Computed values

formula; symmetry; system; functional; remark; result
model native oxide of W: a-WO3, 4.1 OH nm⁻²; -; "HfCl4 adsorbed on a full inhibitor layer of bis(dimethylamino)dimethylsilane (bound by SiMe2(NMe2)2 + 2 H* → SiC4H13N* + C2H7N; 2.0 per nm²), at a gas pressure of 10 Pa, in a 1.46 nm² simulation cell"; transition-state theory on r2SCAN+rVV10; "not checked against measurements; one patch of a glass that a learned potential made; other bonds change too; with estimated vibrations"; log₁₀ of the equilibrium fractional surface coverage of the undissociated molecule at 250 °C, reactions excluded -0.9
ordered Si0.5Ge0.5; F-43m; knocked-on silicon atom, single 20.6 eV recoil event in a 144-atom cell at 0 K, 4-fold Ge coordination, launched ~3° from [110] and 38° from the vector to a bonded neighbour, initial line of flight passing 0.2 Å from the Si atom 3.9 Å ahead; r2SCAN meta-GGA; not checked against measurements; excess potential energy ΔE_pot over the pristine lattice at the trajectory's highest-energy snapshot 16.27 eV
dissociative electron ionisation of an isolated ReO2Cl2 molecule giving neutral ReO2Cl, Cl⁺ and 2 outgoing electrons; -; -; B2GP-PLYP-D3(BJ)//ωB97X-D3(BJ); not checked against measurements; thermochemical reaction threshold ΔE(0 K) 16.11 eV
gas-phase dissociative ionization e⁻ + Ni(dmap)2 → Ni(dmap)⁺ + dmap + 2 e⁻; -; dmap: 1-dimethylamino-2-propoxo; B2GP-PLYP-D3(BJ)//ωB97X-D3(BJ); not checked against measurements; thermochemical reaction threshold ΔE(0 K) 11.19 eV
near-interfacial V_O in Si0.75Ge0.25(001)/SiO2/HfO2 (Si0.75Ge0.25 pseudomorphic to Si); -; 0.3 Å into the Si0.75Ge0.25 from interface 1, the upper (001) face of Si0.75Ge0.25 against SiO2, total charge +1, reaction: Si-H-Si → Si-Si + H on a nearby anion; r2SCAN meta-GGA; "one path at one site in one model; the products have a lower arrangement; only H's modes are counted; not checked against measurements"; "ZPE correction to E_a,fwd with ordinary hydrogen (protium) -0.038 eV; ZPE(TS) − ZPE(initial state), D isotope -0.027 eV; zero-point vibrational energy correction to the reverse activation barrier, ordinary hydrogen (¹H) -0.164 eV; zero-point energy correction to the reverse barrier for deuterium -0.116 eV; change in reaction energy due to zero-point energy, for hydrogen 0.126 eV; ZPE(final state) − ZPE(initial state), D isotope 0.089 eV"
*CH2NH2 → *CHNH2 + *H on the Ni/Si-terminated NiSi(111) facet; -; -; r2SCAN+rVV10//rev-vdW-DF2; the same calculation in rev-vdW-DF2 missed its lab check; activation barrier relative to the adsorbed reactant 1.41 eV
H interstitial near the interfaces of a HfO2/SiO2/Si(110) gate stack; -; 5.2 Å into the amorphous HfO2 from interface 3, the second interface of SiO2 with HfO2, bonded to 1 O at charge +1, bonded to 2 Hf at charge -1; TASK; "one site in one model; its depth differs with its charge; the same calculation in HSE06 missed its lab check"; trap energy E_T − E_V for the +1/-1 transition, referenced to the Si valence band 0.45 eV
O vacancy in low-density a-InGaZnO4 (density 4.75 g/cm³); -; E_F at the CBM, referenced to ½O2; HSE06 (relaxed in HSE06); "a learned potential made the glass; not checked against measurements"; "standard deviation of the formation energy over sites, charge state +2 0.66 eV; standard deviation of the formation energy over sites, charge state 0 0.50 eV"
AlN; -; H in an interstitial position next to a vacant N site (H_i–Va_N), charge -1, spin 1/2, about C1 symmetry, nucleus: H with 2 Al at 1.64 to 1.65 Å, part of the defect, 3.28 Å from the atom with the most spin; PBEsol on HSE06 geometries; -; "¹H Fermi contact coupling -5.45 MHz; ¹H dipolar hyperfine coupling T (A∥ = a_iso + 2T) -2.76 MHz; atomic spin population (Voronoi partitioning) 0.034 electrons"
a-In–Ga–Zn–O with cation ratio In:Ga:Zn = 1:3:6; -; "O atom (of a hydroxyl; neighbours Zn at 2.08 Å (which has 5 O), Zn at 2.15 Å (5 O), In at 2.32 Å (6 O); H at 0.966 Å; 0.97 Å from the defect) at interstitial H (charge +1; as a hydroxyl; nearest metals Zn at 2.5 Å, Zn at 2.5 Å, Zn at 2.5 Å, In at 2.6 Å and Zn at 3.1 Å)"; HSE06 ΔSCF on r2SCAN geometries; "a learned potential made the glass; without the cell's charged background, about 0.2 eV higher per unit of positive charge"; O 1s chemical shift in binding energy, referenced to the average of all O sites in the defect-free film 1.24 eV
zinc blende AlN with Li on 4.17% of the cation sites and V on 4.17% of the cation sites; -; stress-free, one quasi-random Al44Li2V2N48 cell; r2SCAN+rVV10; -; "effective coordination number (ECN) of N 3.9; d_mean(N), bond length 1.887 Å"
Te_S point defect in suspended monolayer 1T-ZrS2; -; -; rev-vdW-DF2; such values missed their lab check; "(+2/0) transition level above the valence band -0.13 eV; (+2/0) transition level below the conduction band 1.27 eV; ε(+2/0) − E_vac -6.73 eV"
gas-phase reaction SiCl(CH3)3 + Si(OH)3(Si(OH)3) → Si(CH3)3(Si(OH)3) + SiCl(OH)3; -; "second reactant: a molecular model of an oxygen vacancy, which is an Si-Si bond; surface modeled: silica"; PBE0-D3(BJ)//ωB97X-D3(BJ); not checked against measurements; ΔH_rxn at 298 K 7.8 kJ mol⁻¹
the gas-phase protolysis Cu(Me-amd) + HCl → CuCl + HMe-amd; -; HMe-amd: N,N'-dimethylacetamidine, Me-amd: N,N'-dimethylacetamidinate; PW6B95-D3(BJ)//ωB97X-D3(BJ); the same calculation in ωB97M-V missed its lab check on transition metals' reaction enthalpies; ΔH_rxn at 298 K -75.6 kJ mol⁻¹
isolated Ni atom on free-standing monolayer h-BN with a four-atom hole (one N and its 3 neighbours) passivated by one H on each of its 6 rim atoms; -; -; RPBE on r2SCAN+rVV10 geometries; "the same calculation in r2SCAN+rVV10 missed its lab check; a lower state that displaces an atom of the sheet isn't counted"; "adsorption energy at the most stable site, relative to the isolated atom (positive = bound) 0.06 eV; ΔE at the most stable site, relative to an adatom on the defect-free sheet 0.37 eV"
Ni3CdN; Pm-3m; r2SCAN structure; r2SCAN + Boltzmann transport with a constant mean free path; "this method missed its lab check; the mean Hall coefficient's sign depends on the scattering that is assumed; the bands' parts of the mean Hall coefficient nearly cancel, so unequal scattering could change even its sign"; weak-field ordinary Hall coefficient at 295 K 0.710 ×10⁻¹⁰ m³/C
AlH(CH3)2F on Al/Ir-terminated IrAl(110); -; -; RPBE//rev-vdW-DF2; "the same calculation in rev-vdW-DF2 missed its lab check; a bond is so stretched that an adsorbate may be little more than its pieces; some starts fell apart, so it may be short-lived"; formation energy taking Al(s), CH4(g), HF(g) and H2(g) as the reference states -1.48 eV
amorphous oxide of Ga and Zn in the atomic ratio 1:5; -; "O atom (bonded to 1 Ga and 3 Zn; 2.52 Å from the defect) at interstitial H (charge -1; as a hydroxyl; nearest metals Zn at 2.4 Å, Zn at 2.4 Å, Zn at 2.4 Å, Ga at 2.9 Å and Zn at 2.9 Å)"; LAK on r2SCAN geometries; "such values missed their lab check; a learned potential made the glass; metals trap two of the electrons, and in HSE06 such forms are almost never as stable as charge +1"; NQCC C_Q for ¹⁷O 2.93 MHz
vapor-phase elimination of atomic Cl from S2Cl2 to give SSCl; -; parent molecule: disulfur dichloride; PBE0-D3(BJ)//ωB97X-D3(BJ); not checked against measurements; energy required to break the bond at T = 0 K 2.18 eV
one Mo atom on free-standing monolayer 1H-MoTe2 with one Mo vacancy; -; -; r2SCAN+rVV10; "not checked against measurements; leaving the opening costs more"; ΔE‡ for passage through the sheet from the most stable site 6.99 eV
initially unpassivated TiN(100) with chlorine adsorbed to an areal density of 8.4 atoms/nm²; -; reaction Cl(g) → Cl(surface), 0.71 nm² slab cell; RPBE//r2SCAN+rVV10; not checked against measurements; mean energy of reaction for building up this coverage from zero -2.92 eV
amorphous In-Zn oxide (In:Zn = 1:3); -; "O atom (bonded to 2 In and 2 Zn; to 2 In and 1 Zn without the defect; 2.94 Å from the defect) at interstitial H (charge +1; as a hydroxyl; nearest metals Zn at 2.5 Å, Zn at 2.5 Å, Zn at 2.6 Å, Zn at 2.6 Å and Zn at 2.6 Å)"; HSE06 on r2SCAN geometries; "such values missed their lab check; a learned potential made the glass; includes a lasting rearrangement of the glass; the sign means little, as η is near 1"; NQCC C_Q for ¹⁷O -3.47 MHz
gas-phase negative ion formation via e⁻ + CF2ClI → CF2Cl⁻ + I; -; -; CCSD(T)//ωB97X-D3(BJ); not checked against measurements; thermochemical reaction threshold ΔE(0 K) 0.01 eV
gaseous HfCp(OMe)3; -; name: (cyclopentadienyl)trimethoxohafnium; ωB97M-V without VV10//ωB97X-D3(BJ); not checked against measurements; average static electronic dipole polarizability 21.2 Å³